tetragonal MnIr(110)/cubic GaAs(110) interface by r²SCAN+rVV10 (remark: this method failed a lab check: work of separation) -> interfacial work of separation 2.81 J/m2
rhombohedral Th3N4(01-15)/cubic LaAlO3(110) heterojunction by r²SCAN+rVV10 with HSE06 band edges -> hole barrier from the film into the substrate 2.92 eV, electron barrier from the substrate into the film 0.28 eV